DFT results

Formula & System & Method & Remark & Fermi-contact hyperfine coupling a for silicon-29 [MHz] & Anisotropic ²⁹Si hyperfine constant b (A∥ = a + 2b) [MHz] \\
\hline
4H-silicon carbide & pair made of Be incorporated on the Si sublattice and Mg incorporated on the Si sublattice, 4H polytype, charge 0, spin 1, on the hexagonal site of Si and the hexagonal site of Si, about C1 symmetry, nucleus: Si with 4 C at 1.84 to 1.90 Å, 1.87 Å from the atom with the most spin & r2SCAN on HSE06 geometries & may be spin-contaminated; the isotropic part lacks core polarization & 15.3 & -1.39 \\